First-principles data

crystal & symmetry & system & theory & remark & result \\
\hline
orthorhombic Mo$_{2}$VReTe$_{8}$ & Imm2, No. 44 & +2% biaxial strain in the (010) plane, other dimensions held & rev-vdW-DF2 & - & energy relative to the unstrained cell 9.169 meV/atom; mean in-plane stress, positive in tension 2.847 GPa \\
4H-Ag & P6$_{3}$/mmc, No. 194 & -3% uniaxial strain along [0001] & MACE-MPA-0 (machine-learned potential) & - & energy relative to the unstrained cell 5.802 meV/atom; uniaxial stress, positive in tension -3.434 GPa \\
tetragonal Ta$_{3}$Cu$_{5}$ & P4/mmm, No. 123 & +2.4% biaxial strain in the (001) plane & r²SCAN & doubtful & energy relative to the unstrained cell 7.576 meV/atom \\
monoclinic MoNbAs$_{3}$ & C2/m, No. 12 & -2.4% biaxial strain in the (100) plane, other dimensions held & PET-OMAD-S (machine-learned potential) & - & energy relative to the unstrained cell 17.10 meV/atom; mean in-plane stress, positive in tension -6.899 GPa \\
Y4SnSbS2 & P2/m, #10 & biaxially strained by -2.4% in the (010) plane & MACE-MPA-0 (machine-learned potential) & - & energy relative to the unstrained cell 10.90 meV/atom; mean in-plane stress, positive in tension -2.950 GPa \\
monoclinic TiSi$_{3}$O$_{8}$ & P2/m, No. 10 & +1.5% biaxial strain in the (001) plane & r²SCAN & doubtful & energy relative to the unstrained cell 5.805 meV/atom \\
rhombohedral InGaZnO$_{4}$ & R3m, No. 160 & +1.5% biaxial strain in the (10-10) plane & PET-MAD-S 1.6 (machine-learned potential) & - & energy relative to the unstrained cell 4.106 meV/atom; mean in-plane stress, positive in tension 3.702 GPa \\
tetragonal CeCoSi & P4/nmm, No. 129 & -0.75% uniaxial strain along [001] & CHGNet 0.3.0 (machine-learned potential) & - & energy relative to the unstrained cell 0.185 meV/atom; uniaxial stress, positive in tension -0.441 GPa \\
KNbS3 & Amm2 & -2.4% uniaxial strain along [001] & LDA & - & energy relative to the unstrained cell 2.201 meV/atom; uniaxial stress, positive in tension -1.228 GPa \\
tetragonal CsSn$_{2}$Br$_{5}$ & I4/mcm, No. 140 & -3% uniaxial strain along [110] & PBEsol & - & energy relative to the unstrained cell 3.334 meV/atom; uniaxial stress, positive in tension -1.073 GPa \\
monoclinic Ba$_{2}$Ge$_{2}$AsP$_{3}$ & C2, No. 5 & +1.6% uniaxial strain along [001] & PET-OMat-S (machine-learned potential) & - & energy relative to the unstrained cell 1.502 meV/atom; uniaxial stress, positive in tension 1.119 GPa \\
WNi4Al3 & I4/mmm & +2% uniaxial strain along [001] & EAM (force field) & - & energy relative to the unstrained cell 0.645 meV/atom; uniaxial stress, positive in tension 0.704 GPa \\
rhombohedral TiCo$_{2}$Al$_{2}$ & R3m, No. 160 & -3% uniaxial strain along [0001], other dimensions held & PET-OMat-S (machine-learned potential) & - & energy relative to the unstrained cell 9.982 meV/atom; uniaxial stress, positive in tension -8.204 GPa \\
rhombohedral Mn$_{3}$Cr$_{5}$Fe$_{3}$Si$_{5}$ & R3m, No. 160 & +1.5% biaxial strain in the (0001) plane & PET-OMat-S (machine-learned potential) & - & energy relative to the unstrained cell 5.443 meV/atom; mean in-plane stress, positive in tension 4.973 GPa \\
trigonal Ca$_{2}$Al$_{2}$Te$_{5}$ & P$\bar{3}$m1, No. 164 & -0.8% biaxial strain in the (0001) plane & rev-vdW-DF2 & - & energy relative to the unstrained cell 0.931 meV/atom; mean in-plane stress, positive in tension -0.558 GPa \\
rhombohedral Sn$_{3}$GeSe$_{4}$ & R3m, No. 160 & +1% uniaxial strain along [0001] & PBEsol & - & energy relative to the unstrained cell 0.234 meV/atom; uniaxial stress, positive in tension 0.314 GPa \\
TiZnAl & P63/mmc & +2% uniaxial strain along [1-100] & MACE-MPA-0 (machine-learned potential) & - & energy relative to the unstrained cell 3.900 meV/atom; uniaxial stress, positive in tension 3.920 GPa \\
tetragonal Zr$_{5}$Ru$_{4}$In & P4/mmm, No. 123 & -2.4% uniaxial strain along [100] & PET-OMAD-S (machine-learned potential) & - & energy relative to the unstrained cell 7.510 meV/atom; uniaxial stress, positive in tension -5.689 GPa \\
triclinic SnTeS$_{4}$ & P$\bar{1}$, No. 2 & -1% biaxial strain in the (100) plane & SevenNet-l3i5+D3(BJ) (machine-learned potential) & - & energy relative to the unstrained cell 0.947 meV/atom; mean in-plane stress, positive in tension -0.668 GPa \\
trigonal Sn$_{6}$GeSi$_{5}$ & P3m1, No. 156 & +1.5% biaxial strain in the (11-20) plane & vdW-DF3-opt2 & - & energy relative to the unstrained cell 3.183 meV/atom; mean in-plane stress, positive in tension 1.483 GPa \\
cubic Si$_{3}$As$_{4}$ & P$\bar{4}$3m, No. 215 & -4.5% uniaxial strain along [111] & PET-MAD-S 1.6 (machine-learned potential) & - & energy relative to the unstrained cell 18.32 meV/atom; uniaxial stress, positive in tension -5.907 GPa \\
Ag2GeSSe2 & Cmc21 & -2.4% biaxial strain in the (001) plane & PET-OMAD-S (machine-learned potential) & - & energy relative to the unstrained cell 7.295 meV/atom; mean in-plane stress, positive in tension -2.141 GPa \\
L12 TiPd$_{3}$ & - & +2.4% biaxial strain in the (111) plane & optB88-vdW & - & energy relative to the unstrained cell 18.15 meV/atom; mean in-plane stress, positive in tension 7.397 GPa \\
Ga8As3Sb5 & P3m1 & +1.5% shear strain between [11-20] and [1-100] & SevenNet-0 (machine-learned potential) & - & energy relative to the unstrained cell 0.341 meV/atom; shear stress 0.264 GPa \\
orthorhombic Fe$_{4}$Si$_{3}$Ge$_{3}$ & C222, No. 21 & +1.5% uniaxial strain along [001] & PBEsol & - & energy relative to the unstrained cell 2.001 meV/atom; uniaxial stress, positive in tension 3.463 GPa \\
orthorhombic C$_{12}$H$_{8}$O$_{4}$S$_{4}$ & C222$_{1}$, No. 20 & +2.4% biaxial strain in the (001) plane & r2SCAN+D3(BJ)-ATM & - & energy relative to the unstrained cell 1.708 meV/atom; mean in-plane stress, positive in tension 0.881 GPa \\
trigonal Cd$_{2}$SeTe & P3m1, No. 156 & +3% biaxial strain in the (11-20) plane, other dimensions held & r²SCAN & - & energy relative to the unstrained cell 15.85 meV/atom; mean in-plane stress, positive in tension 2.693 GPa \\
hexagonal SnSSe & P6$_{3}$mc, No. 186 & +3% biaxial strain in the (0001) plane, other dimensions held & LDA & - & energy relative to the unstrained cell 19.21 meV/atom; mean in-plane stress, positive in tension 4.108 GPa \\
Ag6Ge2O7 & P21 & +2% uniaxial strain along [001], other dimensions held & r²SCAN & - & energy relative to the unstrained cell 1.420 meV/atom; uniaxial stress, positive in tension 1.534 GPa \\
tetragonal YFeB & P4/nmm, No. 129 & +3% biaxial strain in the (001) plane & MACE-MPA-0 (machine-learned potential) & - & energy relative to the unstrained cell 12.70 meV/atom; mean in-plane stress, positive in tension 4.274 GPa \\
B19 TiPt & Pmma & +2% biaxial strain in the (100) plane, other dimensions held & MEAM (force field) & - & energy relative to the unstrained cell 17.34 meV/atom; mean in-plane stress, positive in tension 8.301 GPa \\
BiO2 & C2/c & +3% biaxial strain in the (100) plane & r²SCAN & doubtful: two programs disagree under PBEsol & energy relative to the unstrained cell 12.89 meV/atom \\